Calculated properties

At the PET-MAD-S 1.6 (machine-learned potential) level, Nb2WMo (space group Fm-3m) shows a bulk modulus of 152 GPa.
According to PBEsol, PoAlGaS<sub>4</sub> (space group I-4) has a bulk modulus of 21 GPa.
According to PET-OMat-S (machine-learned potential), TiNi<sub>5</sub>P (space group P4/mmm) has a bulk modulus of 186 GPa.
According to PBEsol, InMnVH<sub>6</sub> (space group P312) has a bulk modulus of 48 GPa.
At the PBEsol level, CsK2F3 (space group P-3m1) shows a bulk modulus of 30 GPa.
At the PBEsol level, Hf2TaIrO8 (space group Cmm2) shows a bulk modulus of 247 GPa.
According to PET-OMat-S (machine-learned potential), IrSiGe (space group Pmn2<sub>1</sub>) has a bulk modulus of 148 GPa.
According to MACE-MPA-0 (machine-learned potential), ordered CdSiP<sub>1.5</sub>Sb<sub>0.5</sub> (space group C2) has a bulk modulus of 67 GPa.
According to HSE06+D3(BJ), ordered MoSSe<sub>0.5</sub>Te<sub>0.5</sub> (space group Cm) has a bulk modulus of 71 GPa.
At the PET-OMat-S (machine-learned potential) level, Hf<sub>2</sub>Ti<sub>4</sub>C<sub>3</sub>N (space group C2) shows a bulk modulus of 177 GPa.
At the HSE06 level, ScPtPd2 (space group P4/mmm) shows a bulk modulus of 171 GPa.
According to HSE06, Nb<sub>3</sub>WB<sub>4</sub> (space group Cm) has a bulk modulus of 307 GPa.